We ran r2SCAN on r2SCAN+rVV10 geometries on an N atom (bonded to 2 C and Hf; one of 4 alike) of intact adsorbed Hf(NEt2)4 on hydroxylated monoclinic HfO2 (-111) facet with 2.3 terminal OH and 2.3 μ-OH groups per nm² (0.57 nm⁻² coverage) (remark: at best metastable, as a reacted form is lower) and found that its Bader charge of N (ground state) is -1.28 e, its Bader charge of N (with the core hole, counting its charge) is -1.20 e, its adsorbate's gain of Bader electrons with the core hole (which overstates the charge transfer) is 0.12 and its range of the initial-state N 1s shifts over the like atoms (highest less lowest) is 0.61 eV.